Computed values

the Σ3 (111)[1-10] symmetric tilt CSL boundary in CsCl-type IrAl with Ir substituted by Al (one antisite atom per 0.62 nm²) was studied in RPBE (remark: not checked against measurements), where its lowest segregation energy, referenced to a substitutional site in bulk IrAl (negative values favour segregation) equals -1.65 eV.
Ba1 Ru4 Sb12 (space group Im-3, No. 204) (r2SCAN structure) was studied in r2SCAN + spin-orbit coupling, where its ρ₀λ figure of merit in the constant-mean-free-path approximation equals 63.0 ×10⁻¹⁶ Ω m².
The Si_{Hf}-H_{i} complex in monoclinic HfO2 (space group P2_1/c, No. 14) (charge +1, atom: Hf with 7 O at 2.02 to 2.47 Å, 3.1 Å from the defect) was studied in DFT (r2SCAN), where its net Bader charge on Hf in the ground state equals 2.66 e and its Δq_Bader(Hf) relative to the pristine bulk equals 0.01 e.
Within DD-RSH-CAM, the Sr_{In} defect in Ga1 In1 O4 Zn1 (space group R3m, No. 160) (remark: a lower state may be missing; this method missed its lab check on levels) is found to have a full width at half maximum of the emission band at 300 K for electron capture at charge 0 of 0.65 eV.
the gas-phase dissociative ionization e⁻ + MoCp(OMe)2 → MoCp(OMe)⁺ + OCH3 + 2 e⁻ was studied in r2SCAN-D4//ωB97X-D3(BJ) (remark: not checked against measurements), where its thermochemical onset at 0 K equals 9.04 eV.
a substrate-free ZrO2 film 5 cation layers thick, cut parallel to the (111) plane of the monoclinic P21/c crystal (with 1 × (O replaced by 2 F) on each face per 49 Å² cell) was studied in PBEsol on r2SCAN+rVV10 geometries (remark: not checked against measurements), where its surface energy γ (mean of both faces, relative to the crystal and free HF and H2O at 0 K) equals 0.59 J/m2, its energy with respect to the bulk monoclinic (P21/c) phase and isolated HF and H2O molecules at 0 K equals 183.4 meV per cation, its oxygen-to-fluorine substitution energy of the bare film per O replaced by 2 F (reactant HF, byproduct H2O, negative if favorable) equals -2.122 eV and its magnitude of the vacuum potential step across the slab equals 0.00 eV.
An O atom (of a hydroxyl; neighbours Ga at 1.92 Å (which has 4 O), Ga at 1.99 Å (5 O); H at 0.981 Å; 0.98 Å from the defect) at interstitial H (charge +1; as a hydroxyl; nearest metals Ga at 2.4 Å, Ga at 2.4 Å, Ga at 2.7 Å, Ga at 2.8 Å and Ga at 3.2 Å) in amorphous In-Ga-Zn oxide (In:Ga:Zn = 1:2:1) was studied in LAK ΔSCF on r2SCAN geometries (remark: a learned potential made the glass; includes a lasting rearrangement of the glass; without the cell's charged background, about 0.2 eV higher per unit of positive charge), where its O 1s core-level binding energy shift relative to the O average in the defect-free film equals 1.47 eV.
A freestanding nanowire (growth direction [110], diameter 1.29 nm) of As1 Nb1 (space group I4_1md, No. 109) (36 atoms per repeat, as Nb18As18) was studied in RPBE on rescaled r2SCAN geometries (remark: this method missed its lab check on elements' work functions; partly reconstructed from the ideal cut), where its electron work function equals 4.32 eV.